{"formula": "a-Sn0.52Ge0.26In0.14Zn0.08O1.85", "xc": "r2SCAN+rVV10", "remark": "a learned potential made the glass", "density [g/cm³]": 5.903, "Young's modulus [GPa]": 104, "mean coordination of the cations": 5.38, "mean bond length [Å]": 2.017, "formation energy [eV/atom]": -1.72}
{"formula": "a-In0.5Ga0.31W0.19O1.785", "xc": "r2SCAN+rVV10", "remark": "a learned potential made the glass", "density [g/cm³]": 6.410, "Young's modulus [GPa]": 88.8, "mean coordination of the cations": 5.19, "mean bond length [Å]": 2.024, "formation energy [eV/atom]": -1.96}
{"formula": "W0.5Ca0.42B0.08 metallic glass", "xc": "DFT (r2SCAN)", "remark": "a learned potential made the glass", "density [g/cm³]": 6.906, "mean coordination": 11.8, "mean bond length [Å]": 3.230, "formation energy [eV/atom]": 0.448}
{"formula": "amorphous Zr80Si20 oxynitride with 13% N", "xc": "r2SCAN+rVV10", "remark": "a learned potential made the glass", "density [g/cm³]": 4.960, "Young's modulus [GPa]": 124, "mean coordination of the cations": 5.82, "mean bond length [Å]": 2.075, "formation energy [eV/atom]": -3.21}
{"formula": "a-Al0.48Si0.35La0.17O1.675", "xc": "r2SCAN+rVV10", "remark": "a learned potential made the glass", "density [g/cm³]": 3.475, "Young's modulus [GPa]": 90.8, "mean coordination of the cations": 4.67, "mean bond length [Å]": 1.917, "formation energy [eV/atom]": -3.23}
{"formula": "a-Sb0.12Te0.58Se0.3", "xc": "r2SCAN+rVV10", "remark": "a learned potential made the glass", "density [g/cm³]": 5.500, "Young's modulus [GPa]": 18.7, "mean coordination": 2.35, "mean bond length [Å]": 2.742, "formation energy [eV/atom]": 0.0433}
{"formula": "a-La0.88Nb0.12O1.62", "xc": "r2SCAN+rVV10", "remark": "a learned potential made the glass", "density [g/cm³]": 6.088, "Young's modulus [GPa]": 77.6, "mean coordination of the cations": 6.46, "mean bond length [Å]": 2.412, "formation energy [eV/atom]": -3.59}
{"formula": "amorphous La56Ti44 oxide", "xc": "r2SCAN+rVV10", "remark": "a learned potential made the glass", "density [g/cm³]": 5.395, "Young's modulus [GPa]": 90.1, "mean coordination of the cations": 6.43, "mean bond length [Å]": 2.297, "formation energy [eV/atom]": -3.62}
{"formula": "a-Ge0.14As0.46S0.4", "xc": "r2SCAN+rVV10", "remark": "a learned potential made the glass", "density [g/cm³]": 3.630, "Young's modulus [GPa]": 22.0, "mean coordination": 2.75, "mean bond length [Å]": 2.355, "formation energy [eV/atom]": -0.0699}
{"formula": "a-Si0.19Se0.81", "xc": "a learned potential", "density [g/cm³]": 3.514, "number density [atoms/nm³]": 30.53, "mean coordination": 2.381}
{"formula": "a-ZrAlHfYOxNy (Zr:Al:Hf:Y = 47:31:11:11, O:N = 88:12)", "xc": "r2SCAN+rVV10", "remark": "a learned potential made the glass", "density [g/cm³]": 5.421, "Young's modulus [GPa]": 135, "mean coordination of the cations": 5.78, "mean bond length [Å]": 2.082, "formation energy [eV/atom]": -3.30}
{"formula": "a-AlSiLaOxNy (Al:Si:La = 50:38:12, O:N = 88:12)", "xc": "a learned potential", "density [g/cm³]": 3.250, "number density [atoms/nm³]": 76.98, "mean coordination of the cations": 4.52}
{"formula": "a-In0.31Sn0.29Zn0.21Hf0.19O1.635", "xc": "r2SCAN+rVV10", "remark": "a learned potential made the glass", "density [g/cm³]": 7.137, "Young's modulus [GPa]": 125, "mean coordination of the cations": 5.58, "mean bond length [Å]": 2.093, "formation energy [eV/atom]": -2.15}
{"formula": "amorphous Sn58Ga22Hf14In6 oxide", "xc": "r2SCAN+rVV10", "remark": "a learned potential made the glass", "density [g/cm³]": 6.804, "Young's modulus [GPa]": 136, "mean coordination of the cations": 5.72, "mean bond length [Å]": 2.051, "formation energy [eV/atom]": -2.09}
{"formula": "amorphous Si92Zr8 oxide", "xc": "r2SCAN+rVV10", "remark": "a learned potential made the glass", "density [g/cm³]": 2.435, "Young's modulus [GPa]": 65.6, "mean coordination of the cations": 4.07, "mean bond length [Å]": 1.655, "formation energy [eV/atom]": -3.01}
{"formula": "a-Sc0.49Hf0.36La0.15O1.68", "xc": "r2SCAN+rVV10", "remark": "a learned potential made the glass", "density [g/cm³]": 6.379, "Young's modulus [GPa]": 133, "mean coordination of the cations": 6.16, "mean bond length [Å]": 2.168, "formation energy [eV/atom]": -3.77}